First-principles data

Compound, Space group, Case, Theory, Remark, Result
Nb3Ge2Sn, No. 156, -, DFT (LDA), -, ΔE_f 0.41 eV per atom
Ti3Au2Ga, No. 123, using the Ti3Pt2Ga cell parameters, DFT-PBEsol, -, "density of states within about 0.2 eV of the Fermi energy 0.985 states/eV per atom; orientationally averaged unscreened plasma frequency 5.291 eV; intraband plasma frequency ω_p (E ∥ ab) 6.065 eV; bulk resistivity × MFP, directional mean 7.727 10⁻¹⁶ Ω m²; resistivity–mean free path product in the basal plane 5.813 10⁻¹⁶ Ω m²; (ρλ)_c 22.64 10⁻¹⁶ Ω m²"
Ti2Ru3P2, No. 160, -, DFT-PBEsol, -, average volume per atom 13.9 Å3/atom
Mo5NbRh2, No. 115, using the Ta5NbRh2 cell parameters, r2SCAN-L, -, density of states within about 0.2 eV of the Fermi energy 1.390 states/eV per atom
Pt3Sb, No. 194, using the Rh3Sb cell parameters, DFT-PBEsol, -, density of states within about 0.2 eV of the Fermi energy 0.612 states/eV per atom
Hf3Mg2, R-3m, -, DFT-PBEsol, -, bulk modulus B_0 84 GPa
Sn3SiCGe3, No. 38, -, DFT-r2SCAN, -, ΔE_f 0.48 eV per atom
Sn2Ge3S2Se3, No. 160, external pressure of 1 GPa, DFT-r2SCAN, -, minimum optical phonon frequency ω_min at the Γ point (imaginary modes negative) 36.65 cm-1
SiCl3, No. 148, external pressure of 6 GPa, r2SCAN+D3(BJ), -, average volume per atom 21.8 Å3/atom
WAlS4, No. 65, -, optPBE-vdW, -, ΔE_f -0.72 eV per atom
Ta2Co, No. 140, biaxially strained by -2% in the (001) plane, DFT-r2SCAN, -, minimum optical phonon frequency ω_min at the Γ point (imaginary modes negative) 106.8 cm-1
W2GeSi3, No. 123, -, PET-OMAD-S (machine-learned potential), -, bulk modulus B_0 208 GPa
NbWMo2Si8, No. 123, -, PET-OMat-S (machine-learned potential), -, average volume per atom 13.9 Å3/atom
BaCuZnSn, No. 160, using the BaCuZnAl cell parameters, r2SCAN+SOC, -, density of states within about 0.2 eV of the Fermi energy 0.561 states/eV per atom; average Fermi velocity 4.495 10⁵ m/s
SrCa4O5, No. 12, biaxially strained by +1.6% in the (001) plane, DFT-r2SCAN, -, minimum optical phonon frequency ω_min at the Γ point (imaginary modes negative) 127.9 cm-1; mean electronic dielectric constant ε_∞ 3.518; direction-averaged n(0) 1.876
InAl7As5Bi3, R3m, -, DFT (LDA), -, computed energy gap 0.00 eV
CoNiCuAl2, No. 156, -, DFT-HSE06, -, density of states within about 0.2 eV of the Fermi energy 0.372 states/eV per atom; isotropic shear modulus μ (Hill approximation) 54.83 GPa; isotropic Young's modulus in the Voigt–Reuss–Hill (VRH) scheme 145.9 GPa; C11 230.6 GPa; C12 118.0 GPa; C13 78.75 GPa
HfCu3, No. 221, -, DFT-PBEsol, -, minimum optical phonon frequency ω_min at the Γ point (imaginary modes negative) 62.88 cm-1
RhNbO4, No. 109, -, DFT (LDA), -, average volume per atom 11.0 Å3/atom
Ba2Ga, I4/mmm, -, vdW-DF2, without LO-TO splitting, highest Γ-point phonon frequency 88 cm-1
CaMg3Se4, No. 8, external pressure of 3 GPa, HSEsol, -, average volume per atom 24.4 Å3/atom
TaMo6, No. 166, "(0001) biaxial strain, ε_∥ = +2%, ε_⊥ = 0", DFT-PBEsol, without LO-TO splitting, highest Γ-point phonon frequency 222 cm-1
KTlAgTaSe4, No. 23, -, DFT-r2SCAN, -, calculated density 6.318 g/cc; nearest-neighbor distance averaged over all atoms 2.680 Å; a-axis lattice constant 6.637 Å; lattice parameter b 8.125 Å; c 8.268 Å; mean distance between the silver site and the 4 closest atoms 2.730 Å
TaNO, No. 12, -, DFT-r2SCAN, -, ΔE_f -2.16 eV per atom